DFT results

loss of one H atom from adsorbed SiH2F to the surface, forming SiHF* and H*, on Si-terminated TiSi2 (C54) (111) was studied in r2SCAN+rVV10//rev-vdW-DF2 (remark: not checked against measurements), where its reaction energy with each species adsorbed separately equals -0.32 eV.

The reaction O-H* + Mo(NMe2)4 → O-Mo(NMe2)3* + HNMe2 (Mo(NMe2)4 = tetrakis(dimethylamido)molybdenum) on OH/NH-covered β-Si3N4(0001), with 6.0 OH nm⁻² and 6.0 NH nm⁻² (1.50 nm² cell) was studied in HSE06-D3(BJ)//r2SCAN+rVV10 (remark: not checked against measurements; the slab has a lower form), where its ΔE, separated reactants → separated products equals -1.12 eV.

The reaction Ru(CO)3(tmm·H)* + H2 → Ru(CO)2(tmm·H)(H2)* + CO on amorphous SiO2 with 4.1 OH per nm², carrying the product of O-H* + Ru(tmm)(CO)3 → O-Ru(CO)3(tmm·H)* (1.45 nm² cell) was studied in r2SCAN+rVV10 (remark: not checked against measurements; one patch of a glass that a learned potential made; the slab has a lower form), where its reaction energy with the products still adsorbed, referenced to the separated reactants equals 0.92 eV, its ΔE, separated reactants → separated products equals 1.09 eV and its energy cost of desorbing the volatile by-product equals 0.17 eV.

The reaction Cl* + H* → HCl(g) (recombinative desorption) at neighbouring atoms of two dimers in one row (Si-Cl and C-H) on otherwise adsorbate-free Si(001)-(2×1) (2.36 nm² cell) was studied in HSE06-D3(BJ)//r2SCAN+rVV10 (remark: not checked against measurements; a state with two lone dangling bonds may have a lower, spin-polarized form; other bonds change too; the surface rearranged as it relaxed), where its reaction energy ΔEr to the isolated products equals 2.85 eV, its reaction energy to the adsorbed products, before desorption equals 2.56 eV and its energy needed to release the adsorbed product into the gas phase equals 0.29 eV.

Within rev-vdW-DF2, the reaction N(CH3)3* → CH3N(CH2)CH3* + H* on Al-terminated Al3Ti(110) (remark: not checked against measurements) is found to have a reaction energy with each species adsorbed separately of 0.29 eV.

Within HSE06-D3(BJ)//r2SCAN+rVV10, the reaction Hf(OtBu)4 → Hf(OtBu)3* + OtBu* (Hf(OtBu)4 = tetrakis(tert-butoxo)hafnium) on a-HfO2 slab with 6.7 surface OH per nm² (2.39 nm² cell) (remark: not checked against measurements; one patch of a glass that a learned potential made) is found to have a reaction energy to the adsorbed products relative to the separated reactants (annealed surface) of -2.08 eV.

The reaction Si-O + NH3 → Si-NH2 + H-O of one molecule with one Si-O bond in amorphous SiO2 with one OH group per six Si atoms (Si36O75H6 model) (at one 1.61 Å bond picked as typical, with the attacked Si bonded to 4 O, and the leaving O to 2 Si at an angle of 156° to the bond) was studied in r2SCAN+rVV10 (remark: this method missed its lab check on reaction energies; the glass is a bond-switching model), where its E(product) − E(empty glass) − E(free molecule) equals 1.03 eV.

The reaction [C2H3O2]* + MoOCl4 → Cl* + [C2H3O2]MoOCl3* at a full inhibitor layer of acetic acid (bound by AcOH → C2H3O2* + ½ H2; 5.6 per nm²) on pristine TiN(100) (1.78 nm² cell) was studied in optB88-vdW//r2SCAN+rVV10 (remark: not checked against measurements), where its reaction energy with the products still adsorbed, referenced to the separated reactants equals -1.44 eV.

Within r2SCAN+rVV10, the reaction RuCpEt(CO)2 → C9H9O2Ru* + H* (by C-H scission; RuCpEt(CO)2 = dicarbonyl(cyclopentadienyl)(ethyl)ruthenium) at a full inhibitor layer of aniline (bound by aniline → C6H6N* + ½ H2; 1.9 per nm²) on clean Ru(0001) (1.57 nm² cell) (remark: not checked against measurements) is found to have a reaction energy with the products still adsorbed, referenced to the separated reactants of -2.02 eV.

Within r2SCAN+rVV10//rev-vdW-DF2, the splitting of SiCl3CH3* into CH3* and SiCl3* on the NbSi2(10-12) surface with silicon as the outermost layer (remark: not checked against measurements) is found to have a reaction energy with each species adsorbed separately of -0.55 eV.

Within RPBE//rev-vdW-DF2, the conversion of adsorbed N2H4 and adsorbed bromine into adsorbed NH2NH and adsorbed HBr on Mo(321) (remark: not checked against measurements) is found to have a reaction energy with each species adsorbed separately of 1.74 eV.

Within HSE06-D3(BJ)//r2SCAN+rVV10, the reaction [C4H12NSi]* + MoCl5 → Cl* + [C4H12NSi]MoCl4* at a full inhibitor layer of (dimethylamino)trimethylsilane (bound by SiMe3(NMe2) → SiC4H12N* + CH3*; 0.9 per nm²) on bare a-Al2O3 (1.11 nm² cell) (remark: not checked against measurements; in the adsorbed product the ligand only bridges to the surface; one patch of a glass that a learned potential made) is found to have a reaction energy with the products still adsorbed, referenced to the separated reactants of -0.30 eV.

Within r2SCAN+rVV10//rev-vdW-DF2, the reaction Ni(CH2CHCH2)2* → Ni(CH2CHCH2)(CH2CHCH)* + H* on Si-terminated NiSi2(111) (remark: this method puts whole depositions too far uphill) is found to have a reaction energy with each species adsorbed separately of -0.01 eV.

The reaction MoO2Br2 → MoO2Br* + Br* (opening one of the surface's Si-Si bonds) on H-capped silicon (100)-(2×1) surface, one H on each atom of the dimers (1.18 nm² cell) was studied in rev-vdW-DF2//r2SCAN+rVV10 (remark: not checked against measurements), where its reaction energy with the products still adsorbed, referenced to the separated reactants equals 0.17 eV.

the dissociation of MoOBr2* into MoOBr* and Br* on Si-terminated hexagonal MoSi2(10-11) was studied in RPBE//rev-vdW-DF2 (remark: this method puts whole depositions too far uphill; the surface itself rearranges), where its reaction energy with each species adsorbed separately equals 0.10 eV.

The reaction PH2* → PH* + H* (decomposition of an adsorbed fragment; the group's H moves to a surface Si atom that is two bonds from its site, and its P atom bonds to a surface Ge atom that is two bonds from its site) at the two atoms of one dimer (Si-PH2 and Si-H) on otherwise adsorbate-free Si0.5Ge0.5(001) 2×1 surface, epitaxially strained to Si (−2.0%) (2.36 nm² cell) was studied in r2SCAN+rVV10 (remark: not checked against measurements; a state with two lone dangling bonds may have a lower, spin-polarized form; one random arrangement of the alloy; the reference surface relaxed to a lower form), where its ΔE_rxn equals 0.08 eV.

Within RPBE//rev-vdW-DF2, the transfer of one chlorine atom from adsorbed MoO(NH2)Cl2 to the Mo/N-terminated β-Mo2N(001) surface to leave adsorbed MoO(NH2)Cl (remark: this method puts whole depositions too far uphill) is found to have a reaction energy with each species adsorbed separately of 0.30 eV.

Within optB88-vdW//rev-vdW-DF2, the elementary step AlCl3* → AlCl2* + Cl* at the Al/Sc-terminated (111) surface of Al3Sc (remark: this method puts whole depositions too far uphill) is found to have a reaction energy with each species adsorbed separately of -0.21 eV.

Within rev-vdW-DF2, the reaction Ti(C2H5)Br3* → Ti(C2H4)Br3* + H* on Al-terminated γ-TiAl(110) (remark: this method puts whole depositions too far uphill) is found to have a reaction energy with each species adsorbed separately of 0.07 eV.

the reaction cyclo[CH(O)CHCH2CH2CHCH]* + O* → cyclo[CH(O)CHCH2CHCHCH]* + OH* on Ir(211) was studied in optB88-vdW//rev-vdW-DF2 (remark: not checked against measurements), where its reaction energy with each species adsorbed separately equals -0.38 eV.

the reaction Ir(CH2CHCH2)(CO)3* → Ir(CO)3* + CH2CHCH2* on Al/Ir-terminated IrAl(110) was studied in rev-vdW-DF2 (remark: this method puts whole depositions too far uphill), where its reaction energy with each species adsorbed separately equals -0.46 eV.

Within optB88-vdW//rev-vdW-DF2, the reaction AlCl4* → AlCl3* + Cl* on Al-terminated Al3Ta(110) (remark: this method puts whole depositions too far uphill) is found to have a reaction energy with each species adsorbed separately of -0.19 eV.

Within RPBE//rev-vdW-DF2, the reaction CH2CNH* → CHCNH* + H* on Rh(111) (remark: not checked against measurements) is found to have a reaction energy with each species adsorbed separately of 0.17 eV.

Within optB88-vdW//rev-vdW-DF2, the elementary step CH3C(O)CHC(O)CH2O* + * → CH3C(O)CHC(CH2)O* + O* on Cu(111) (remark: not checked against measurements) is found to have a reaction energy with each species adsorbed separately of 0.17 eV.

Within rev-vdW-DF2, the reaction Al(CH3)2* + RuCl2(CO)3* → Al(CH3)2Cl* + RuCl(CO)3* on the Al-terminated RuAl(100) surface (remark: this method puts whole depositions too far uphill) is found to have a reaction energy with each species adsorbed separately of -1.31 eV.

Within r2SCAN+rVV10//rev-vdW-DF2, CH3NH* dissociation into CH3* and NH* on the Co/Si-terminated CoSi2(110) surface (remark: not checked against measurements) is found to have a reaction energy with each species adsorbed separately of -0.33 eV.

The reaction B-N + HF → B-F + H-N of one molecule with one B-N bond in amorphous BN with sp² bonding (at one 1.46 Å bond picked for a low transition state, with the attacked B bonded to 3 N, and the leaving N to 3 B at angles of 95° and 139° to the bond) was studied in rev-vdW-DF2 on r2SCAN+rVV10 geometries (remark: the same calculation in r2SCAN+rVV10 missed its lab check on reaction energies; the glass is a bond-switching model; other bonds change too), where its E(product) − E(empty glass) − E(free molecule) equals -2.08 eV.

Within rev-vdW-DF2 on r2SCAN+rVV10 geometries, the reaction Sn-O + HF → Sn-F + H-O of one molecule with one Sn-O bond in amorphous SnO2 (at one 2.02 Å bond picked as typical, with the attacked Sn bonded to 6 O, and the leaving O to 3 Sn at angles of 123° and 139° to the bond) (remark: the same calculation in r2SCAN+rVV10 missed its lab check on reaction energies; a learned potential made the glass; other bonds change too; the search is unsure in glasses with a metal; the molecule splits at another bond first; the attacked bond doesn't fully break) is found to have an E(product) − E(empty glass) − E(free molecule) of 0.47 eV.

Within optB88-vdW//rev-vdW-DF2, the reaction CpH* → (Cp)* + H* on N-terminated ε-TaN(10-11) (remark: not checked against measurements) is found to have a reaction energy with each species adsorbed separately of -0.62 eV.

Within optB88-vdW//rev-vdW-DF2, the surface reaction CH3F_ads → CH3_ads + F_ads on CoSi(100), Co/Si termination (remark: not checked against measurements) is found to have a reaction energy with each species adsorbed separately of -1.72 eV.

The reaction Mo(CO)6 → MoC6O6* (in which its C bonds to the surface's O) on hydroxylated monoclinic ZrO2 (-111) surface with a bridging OH density of 4.5 nm⁻² (1.33 nm² cell) was studied in rev-vdW-DF2//r2SCAN+rVV10 (remark: not checked against measurements), where its reaction energy with the products still adsorbed, referenced to the separated reactants equals -0.30 eV.

The reaction OH* + aniline → NHPh* + H2O (surface group's replacement) on hydroxylated MgO(111), with 13.1 bridging OH per nm² (0.91 nm² cell) was studied in HSE06-D3(BJ)//r2SCAN+rVV10 (remark: not checked against measurements; the product isn't quite the equation's), where its energy of reaction between isolated reactants and isolated products equals 0.77 eV and its reaction energy from separated reactants to adsorbed products, before desorption equals 1.90 eV.